Calculations on CH3C(CH)CH3 on the Al-terminated (110) surface of D0₂₃ ZrAl3 with rev-vdW-DF2 yield a shortest bond from adsorbate C to surface Al of 2.04 Å and a longest C-C bond length within the adsorbate of 1.50 Å. With LDA on r²SCAN+rVV10 geometries, we obtain for (0001)-oriented wurtzite Al0.67Sc0.33N between shorted (111)-oriented platinum electrodes (8 cation planes thick, ordered alloy with zigzag chains of the rarer cation, fcc Pt strained to fit the film, abrupt single-domain model, with Nb in place of the metal of the electrode's first plane at its top interface, at the bottom electrode) (remark: the same calculation in r2SCAN+rVV10 missed its lab check; an electrode reconstructed; includes any change in the interface's bonding) a change in the electron barrier on polarization switching (pointing away from the electrode minus toward it) of -0.40 eV. With harmonic transition-state theory on optB88-vdW//rev-vdW-DF2, we obtain for the reaction SiH3CH3* → CH3* + SiH3* on Co/Si-terminated CoSi(100) precovered with 6.8 CH3 per nm² (1.17 nm² cell) (remark: the same calculation in rev-vdW-DF2 missed its lab check on clean surfaces' barriers; the layer rearranges into a higher form than its reference, and a lower one may exist) a log10 of the forward rate constant in s⁻¹ (200 °C) of -2.4, a log10 of the forward rate constant in s⁻¹ (300 °C) of 0.2, a log10 of the forward rate constant in s⁻¹ (400 °C) of 2.0, a log10 of the backward rate constant in s⁻¹ (300 °C, per site at unit coverages) of 5.5 and a log10 of the reaction probability per collision from the gas (300 °C, if the layer doesn't block it) of -13.7. Calculations on the reaction 1/2 H2(g) → H(surface) on Si(111) terminated with 1 ML H (one per top Si atom) and carrying an extra 5.2 H/nm² (1.15 nm² cell) with r²SCAN+rVV10 (remark: this method missed its lab check on metals; a rebuilt layer, which a real surface needn't reach) yield a mean reaction energy (from 3.5 per nm² up to this coverage) of -0.08 eV. Calculations on AbbA BaaB stacking of GaSe-type In2SSe (S-In-In-Se from the bottom) on GaSe-type In2SSe (Se-In-In-S from the bottom) (sites lettered from the bottom, anions in capitals) with HSE06 on r²SCAN+rVV10 geometries (remark: not checked against measurements) yield a valence band maximum relative to the vacuum above (at 0.11 of the way from Γ to K) of -6.346 eV, a share of the valence band maximum on layer 1 from the bottom of 50 %, a share of the valence band maximum on layer 2 from the bottom of 50 %, a conduction band minimum relative to the vacuum above (at Γ) of -4.225 eV, a share of the conduction band minimum on layer 1 from the bottom of 50 % and a share of the conduction band minimum on layer 2 from the bottom of 50 %. With r2SCAN meta-GGA, we obtain for a Ga atom (with a share of the trapped electrons; neighbours O at 1.88, 1.88 and 1.89 Å; nearest metal In at 2.61 Å; 3.06 Å from the defect) at interstitial H (charge -1; as a hydroxyl; nearest metals Ga at 2.3 Å, In at 2.5 Å, In at 2.5 Å, In at 2.8 Å and Ga at 3.1 Å) in amorphous In-Ga oxide (In:Ga = 1:2) (remark: such values missed their lab check; a learned potential made the glass; metals trap two of the electrons, and in HSE06 such forms are almost never as stable as charge +1; includes a lasting rearrangement of the glass) a quadrupole coupling C_Q of ⁷¹Ga of 27.9 MHz and a field-gradient asymmetry η of 0.35. With ωB97M-V/C-PCM//B3LYP-D4, we obtain for Zn-O bond cleavage of the Zn(OH)(H2O)2-OSn(OH)3 cluster for an oxide of In, Ga, Zn or Sn such as IGZO or ITO, by oxalic acid in aqueous solution (3 further explicit waters, etchant at 1 mol/L, a path on which the metal first binds the new group) (remark: this method missed its lab check; includes the metal's uptake of water; the metal may hold too few waters; forms with a further bridge, which can be much lower, were left out) a Gibbs energy of the product complex relative to the separated reactants (25 °C) of -158.6 kJ/mol. With HSE06 hybrid DFT, we obtain for an interstitial O2 molecule in amorphous Ga-Zn oxide (Ga:Zn = 5:1) (at a site beside a void where it rests at charge 0 as a triplet O2 molecule, with O bonded to no metal, and O bonded to no metal) (remark: a learned potential made the glass; not checked against measurements, and a related check on crystals missed; one site in one model) a transition level below conduction band (0/-2) of 0.90 eV, a transition level below conduction band (0/-1) of 0.90 eV and a transition level below conduction band (-1/-2) of 0.90 eV. With HSE06-D3(BJ) on r²SCAN+rVV10 geometries, we obtain for one Br atom on suspended 1H-WS2 monolayer with a closest-spaced top–bottom pair of S vacancies (remark: barely checked against measurements) a binding energy (at its deepest site, against the free atom, positive if bound) of 3.11 eV, an energy relative to ½ Br2 (at its deepest site) of -1.96 eV and an energy relative to an adatom on the pristine sheet (at its deepest site) of -2.40 eV. With transition-state theory on HSE06-D3(BJ)//r²SCAN+rVV10, we obtain for the reaction O-H* + GaMe3 → O-GaMe2* + CH4 (first ligand exchange) on hydroxylated cubic bixbyite In2O3(111) with 3.4 bridging OH groups per nm² (1.78 nm² cell) (remark: r2SCAN+rVV10 missed its lab check on barriers; a higher saddle may lie on the way) a log10 of the rate constant of crossing the barrier in s⁻¹ (from the adsorbed state, 100 °C) of 0.2, a log10 of the rate constant of crossing the barrier in s⁻¹ (from the adsorbed state, 200 °C) of 2.9, a log10 of the rate constant of crossing the barrier in s⁻¹ (from the adsorbed state, 300 °C) of 4.6 and a log10 of the rate constant of crossing the barrier in s⁻¹ (from the adsorbed state, 400 °C) of 5.9. With r2SCAN meta-GGA, we obtain for monoclinic (P21/c) ZrO2 with Al on 6.25% of cation sites and H on 3.12% of anion sites (stress-free, one quasi-random Zr30Al2O62H2 cell) (remark: not checked against measurements) a mean optical permittivity of 4.77. With r²SCAN+rVV10, we obtain for a C atom (in C2H6Al; bonded to 3 H and Al; one of 2 alike) of reacted AlMe3 (split into C2H7AlO (with OH from the slab, with no bond to the surface) and CH3 (on Si)) on (OH + H)/Si0.5Ge0.5(100) (Si–OH and Ge–H on each dimer, alternate sides of the row) (coverage 0.82 per nm²) (remark: one random arrangement of the alloy; other products may be lower) a bond length C-H of 1.09 Å, a bond length C-Al of 1.95 Å and a height above the adsorbate-free surface's top heavy atom of 2.6 Å. With r2SCAN meta-GGA, we obtain for an O atom (bonded to 1 In and 2 Ga; 2.55 Å from the defect) at an O vacancy with one H 3.6 Å away (charge -1; as H on metal; the missing O was bonded to 3 In; the metals nearest to the vacant site are Ga at 1.7 Å, In at 1.7 Å, In at 2.3 Å, In at 3.1 Å and In at 3.1 Å) in amorphous In-Ga-Zn oxide (In:Ga:Zn = 3:1:1) (remark: such values missed their lab check; a learned potential made the glass; it may ionize in a larger cell; metals trap two of the electrons, and in HSE06 such forms are almost never as stable as charge +1) a quadrupole coupling C_Q of ¹⁷O of 4.93 MHz and a field-gradient asymmetry η of 0.79. With RPBE//r²SCAN+rVV10, we obtain for the reaction Ge-H* + InMe3 → Ge-InMe2* + CH4 (ligand exchange on a hydrogen-ended surface) on Ge(111):H with one H bonded to each outermost Ge (1.25 nm² cell) (remark: not checked against measurements) an activation barrier (from the adsorbed state) of 1.10 eV, a transition-state energy (relative to the separated reactants) of 1.27 eV, a reverse barrier (from the adsorbed products) of 2.20 eV and an overall barrier (largest rise from any state to a later one, desorption included) of 1.27 eV. Calculations on an O atom (bonded to 2 In, 1 Ga and 1 Zn; 2.91 Å from the defect) at interstitial H (charge -1; as H on metal; nearest metals Ga at 1.9 Å, In at 1.9 Å, Ga at 3.0 Å, Ga at 3.2 Å and Ga at 3.3 Å) in amorphous mixed oxide of indium, gallium and zinc in the atomic proportions 2:3:1 with HSE06 on r²SCAN geometries (remark: such values missed their lab check; a learned potential made the glass; usually not the lowest form at this charge) yield a quadrupole coupling C_Q of ¹⁷O of 6.11 MHz. Calculations on an O atom (bonded to 3 Al at 1.80 to 1.90 Å; 1.4 Å from the defect's centre; 4.7 Å into the amorphous Al2O3 from the interface) at an O vacancy (charge +2; 4.3 Å into the amorphous Al2O3 from the interface) in a stack of Al2O3/Si(001) with r²SCAN ΔSCF on HSE06 geometries (remark: atoms' shifts narrowly missed their lab check; one small model of the interface; includes a wider rearrangement of the stack; an unsure alignment) yield a core-level O 1s binding-energy shift (relative to the same atom without the defect) of 0.95 eV. With HSE06 on r²SCAN geometries, we obtain for an O vacancy holding one H (charge 0; as H on metal; the missing O was bonded to 2 Ga and 1 Zn; nearest metals Ga at 2.1 Å, Ga at 2.5 Å, Zn at 2.7 Å, Ga at 3.4 Å and In at 3.4 Å) in low-density amorphous structure of InGaZnO4 at 5.24 grams per cubic centimetre (remark: not checked against measurements; a learned potential made the glass; this form is never the stable one in HSE06) a standard deviation of the whole ESR pattern from In, Ga and H hyperfine splittings of 139.9 mT, a standard deviation of the whole ESR pattern from In, Ga and H hyperfine splittings (without the nucleus that adds most) of 12.7 mT and a participation ratio of the spin (as a share of a cell of about 170 atoms) of 0.020. Calculations on the gas-phase dissociative electron attachment e⁻ + Cu(nacnac)(N2) → Cu(N2) + nacnac⁻ (nacnac: N,N'-dimethyl-2,4-pentanediiminato) with ωB97M-V//ωB97X-D3(BJ) (remark: not checked against measurements; a ligand is only loosely held, with no true bond) yield a thermochemical threshold energy at 0 K of 2.26 eV. Calculations on vacancy-mediated In diffusion on the Ta sublattice in bcc tantalum metal (path: the lowest for long-range travel) with r2SCAN meta-GGA (remark: a rival form or path lies close; the same calculation in PBEsol missed its lab check) yield a migration volume (positive if pressure raises the barrier) of 0.2 Å³, a slope of the migration barrier with tensile biaxial strain in the (110) plane (minimum over orientations) of -55 meV/%, a slope of the migration barrier with tensile biaxial strain in the (110) plane (maximum over orientations) of 37 meV/%, a slope of the migration barrier with tensile strain under uniaxial stress along [100] (minimum over orientations) of -10 meV/% and a slope of the migration barrier with tensile strain under uniaxial stress along [100] (maximum over orientations) of 4 meV/%. With r2SCAN meta-GGA, we obtain for an O atom (bonded to 1 Si at 1.69 Å and 3 Hf at 2.28 to 2.50 Å; bonded to the added Si; 4.2 Å into the monoclinic HfO2(010) from the electrode's outer plane) at Si on Hf's site (3.6 Å into the monoclinic HfO2(010) from the electrode's outer plane) in a stack of monoclinic HfO2(010) slab contacted on both sides by TiN(001), with a surplus of 3.7 O atoms nm⁻² (remark: one small model of the interface; includes a wider rearrangement of the stack) a Bader charge of O (ground state) of -1.55 e and a gain of electrons on the atom with a core hole (in the bands within about 1 eV of the Fermi level) of 0.00. Calculations on interstitial H in amorphous In-Al-Zn oxide (In:Al:Zn = 3:1:2) (charge -1, as a hydroxyl whose O is bonded to Zn at 2.20 Å, In at 2.21 Å, In at 2.32 Å, with the next O 1.67 Å from H) with r2SCAN meta-GGA (remark: a learned potential made the glass; this method's wavenumbers just missed their lab check) yield a harmonic O-H stretch wavenumber of 3126 cm-1, a O-H bond length of 0.994 Å and a Bader charge of H of 0.63 e. Calculations on the reaction Ir(MeCp)(cod)* → Ir(cyclo[CCH2CH2CHCHCH2CH2CH])(MeCp)* + H* on Ir(111) precovered with 3.7 N per nm² (1.61 nm² cell, cod: 1,5-cyclooctadiene) with RPBE//rev-vdW-DF2 (remark: any barrier to entering the layer is left out) yield an energy of the transition state relative to the gas-phase reactant of 1.35 eV. Calculations on the point defect Fe_{Zn} in ordered Mg0.125Zn0.875Se (F-43m) (an ordered alloy, on the 24g site with 4 Se neighbours at a mean 2.46 Å) with r²SCAN with HSE06 band edges (remark: this method missed its lab check) yield a highest stable charge of 1 e and a lowest stable charge of 0.00 e. With HSE06 on r²SCAN geometries, we obtain for an O atom (of a hydroxyl; neighbours Ga at 1.96 Å (which has 5 O), Ga at 2.22 Å (5 O), In at 2.29 Å (4 O); H at 0.972 Å; 0.97 Å from the defect) at interstitial H (charge -1; as a hydroxyl; nearest metals Ga at 2.5 Å, Ga at 2.5 Å, Ga at 2.8 Å, In at 2.8 Å and In at 3.0 Å) in amorphous mixed oxide of indium, gallium and zinc in the atomic proportions 1:2:1 (remark: such values missed their lab check; a learned potential made the glass; it may ionize in a larger cell; metals trap two of the electrons, and in HSE06 such forms are almost never as stable as charge +1; includes a lasting rearrangement of the glass) a quadrupole coupling C_Q of ¹⁷O of -5.88 MHz and a field-gradient asymmetry η of 0.59.